Calculations on Sb on Mg's site in rutile MgF2 (P42/mnm) with HSE06 yield a distance from the Sb atom to its nearest neighbour, F (charge 0) of 2.18 Å, a displacement of the Sb atom from the lattice site (charge 0) of 0.02 Å, a distance from the Sb atom to its nearest neighbour, F (charge -1) of 2.21 Å, a displacement of the Sb atom from the lattice site (charge -1) of 0.02 Å, a distance from the Sb atom to its nearest neighbour, F (charge -2) of 2.11 Å and a displacement of the Sb atom from the lattice site (charge -2) of 0.98 Å.